DFT results

- HfZrSnC (No. 186): r²SCAN ρ$_{calc}$ 9.394 g/cm³, mean NN distance 2.485 Å, cell parameter a 3.355 Å, unit-cell edge length c 14.53 Å, average Hf-site bond length (3 nearest neighbors) 2.273 Å
- GeSi$_{2}$C$_{3}$ (No. 156): r²SCAN ρ$_{calc}$ 4.204 g/cm³, mean NN distance 1.902 Å, cell parameter a 3.128 Å, unit-cell edge length c 15.37 Å, average Ge-site bond length (4 nearest neighbors) 1.945 Å